Calculated properties

Crystal	Symmetry	Case	Theory	Remark	Result
Y₆As₅Bi	C2/m	-	DFT (r2SCAN)	-	cell parameter a 7.244 Å; lattice constant b 12.54 Å; c-axis lattice parameter 7.234 Å; crystallographic density D_x 5.992 g/cm³; average nearest-neighbor distance 2.895 Å; conventional-cell β 109.5 degrees
CaScSe₂ (calcium scandium selenide)	R-3m	-	DFT (PBEsol)	-	electronic density of states near the Fermi level (within about 0.2 eV) 0.459 states/eV per atom; average Fermi velocity 4.913 10⁵ m/s
RbAgS₃ (rubidium silver sulfide)	C2/c	-	DFT (PBEsol)	-	computed electronic band gap 0.96 eV
TiVO4	Pmma	(110) surface, 6.6 Å film	hybrid DFT (HSE06)	doubtful	conduction band minimum below the vacuum level 5.21 eV
V4W3Mn	P4/mmm	-	DFT (PBEsol)	-	K_0 262 GPa
Hf3Ru2Ir	P4/mmm	(101) surface, 9.2 Å film	PET-OMat-S (machine-learned potential)	-	surface energy 2.25 J m-2
Hf₄GePN₂	P-6m2	(11-20) surface plane, 8.2 Å thick film	DFT (LDA)	-	electronic density of states near the Fermi level (within about 0.2 eV) 0.501 states/eV per atom
K₄MnBr₆ (potassium manganese bromide)	R-3c	-	DFT (r2SCAN)	-	largest local magnetic moment (spin contribution) 4.627 μB
Ba₂CaTaO₆ (barium calcium tantalum oxide)	C2/m	neutral Ba vacancy defect, 30 atoms per supercell	DFT (PBEsol)	-	electronic density of states near the Fermi level (within about 0.4 eV) 0.945 states/eV per atom
Co-Pd-Ni compound Co₇PdNi₂	P3m1	-	DFT (r2SCAN)	-	electronic density of states near the Fermi level (within about 0.4 eV) 0.761 states/eV per atom; electron spin polarization in an energy window around E_F -64.36 %; largest local magnetic moment (spin contribution) 1.992 μB
Ca₂AuCuP₂ (calcium gold copper phosphide)	P-6m2	-	DFT (PBEsol)	-	cell parameter a 4.118 Å; c-axis lattice parameter 7.836 Å
Hf-Ru-Ga compound Hf₆RuGa₂	P-62m	Pb-on-Ga substitution, 1-in-6 replacement	DFT (r2SCAN)	-	electronic density of states near the Fermi level (within about 0.4 eV) 0.865 states/eV per atom
Cd₅HgSe₆ (cadmium mercury selenide)	R3	P-on-Se substitution (site 3 of 4), 1-in-12 replacement	BEEF-vdW	doubtful: it includes the strain energy of another functional's geometry	substitutional energy 2.09 eV
Ti-Cr-Pt compound TiCr₂Pt₉	P4/mmm	vanadium-on-Cr substitution, 1-in-8 replacement	DFT (r2SCAN)	-	electronic density of states near the Fermi level (within about 0.4 eV) 0.815 states/eV per atom; electron spin polarization in an energy window around E_F 44.36 %; total spin moment per cell 22.47 μB; largest local magnetic moment (spin contribution) 3.344 μB
Mg-Y-Ir-Zn compound MgY₃Ir₃Zn₂	Amm2	(010) surface plane, 12.2 Å thick film	DFT (r2SCAN)	-	average nearest-neighbor distance 2.700 Å; height difference between the highest and lowest nuclei in the film 11.01 Å; closest atom–atom distance 2.555 Å
MgIn₂Po₄	I-42m	(101) surface plane, 5.7 Å thick film	PET-MAD-S 1.6 (machine-learned potential)	-	surface energy 0.23 J m-2
Ir-Au-Sn compound IrAuSn₄	-	slab model of the (101) surface, slab thickness ca. 11 Å, Miller indices {111} in the underlying cubic lattice, Pb substitution at the outermost Sn positions	DFT (LDA)	-	electronic density of states near the Fermi level (within about 0.2 eV) 0.413 states/eV per atom
Ti-Co-Al compound TiCo₂Al₂	R3m	(11-20) surface plane, 6.9 Å thick film	DFT (PBEsol)	-	average nearest-neighbor distance 2.316 Å; height difference between the highest and lowest nuclei in the film 5.986 Å; closest atom–atom distance 2.212 Å
Nb-Pd compound NbPd₈	I4/mmm	(100) surface plane, 4.1 Å thick film	DFT (PBEsol)	-	workfunction 4.81 eV
BaCdOPo	P63mc	(11-20) surface, 11.1 Å film	DFT (r2SCAN)	-	surface energy 0.32 J m-2
RhZn2Al6	P-62m	-	MACE-MPA-0 (machine-learned potential)	without LO-TO splitting	highest phonon wavenumber at q = 0 (without LO–TO splitting) 297 cm⁻¹
Pd4Ag	Immm	(001) surface, 13.8 Å film	N12	-	electronic density of states near the Fermi level (within about 0.2 eV) 1.815 states/eV per atom
Cd₈O₂SeS₅	Pm	-	DFT (PBEsol)	-	m_e* 0.08 m₀
Sc2Ge2O7	P21/c	-	DFT (PBEsol)	-	volume per atom 12.3 Å3/atom
WReO6	Amm2	sheet, 2 layers	r2SCAN+rVV10	-	electronic density of states near the Fermi level (within about 0.2 eV) 0.275 states/eV per atom
Co-Pd-Ni compound Co₂PdNi₄	R-3m	-	MACE-MPA-0 (machine-learned potential)	-	minimum optical phonon frequency ω_min at the Γ point (imaginary modes negative) 64.50 cm⁻¹
Si₄C₃Ge	Amm2	neutral Si vacancy defect (next to 2 C), 32-atom supercell, referenced to the pure elements	DFT (LDA)	doubtful: it includes the strain energy of another functional's geometry	defect formation enthalpy ΔH_f 0.21 eV
AsSeCl	P6₃mc	free-standing 2D crystal, 2L	rVV10	-	cleavage energy 0.47 J m-2
Ag3CuF8	R-3m	neutral Cu-on-Ag antisite, 24-atom cell	MS-B86bl	doubtful: the run may have ended in a false, metastable or unconverged electronic or spin state	total spin moment per cell 0.000 μB; largest local magnetic moment (spin contribution) 0.000 μB
CdHg₄Te₅ (cadmium mercury telluride)	Imm2	-	SevenNet-l3i5+D3(BJ) (machine-learned potential)	-	volume per atom 35.1 Å3/atom
WMoCrC₃ (tungsten molybdenum chromium carbide)	P-6	Ni-on-Cr substitution, 1-in-6 replacement	PET-OMat-S (machine-learned potential)	-	substitutional energy 2.19 eV
KCNSe	P2₁/c	-	hybrid DFT (HSE06)	-	closest atom–atom distance 1.168 Å